DFT-PBEsol predicts that orthorhombic ordered Zn0.25Mg0.75Se0.25Te0.75 [Pmm2] (remark: without LO-TO splitting) has a highest phonon wavenumber at q = 0 (without LO–TO splitting) of 282 cm⁻¹.
DFT (r2SCAN) predicts that tetragonal Ni-Co-Ga compound NiCo2Ga3 [P4/mmm] (remark: without LO-TO splitting) has a highest phonon wavenumber at q = 0 (without LO–TO splitting) of 253 cm⁻¹.
PET-OMat-S+D3(BJ) (machine-learned potential) gives BeCd4Se5 [I-4] (remark: without LO-TO splitting) a highest phonon wavenumber at q = 0 (without LO–TO splitting) of 458 cm⁻¹.
DFT-PBEsol predicts that PbTi2SnO6 [Amm2] (remark: without LO-TO splitting) has a highest phonon wavenumber at q = 0 (without LO–TO splitting) of 813 cm⁻¹.